DFT results

compound & symmetry & theory & bulk modulus [GPa] & experiment \\
\hline
wurtzite GaP & P63mc & DFT-PBE & 79 & GaP (zincblende, F-43m): bulk modulus = 87.4 GPa (EXAFS) \\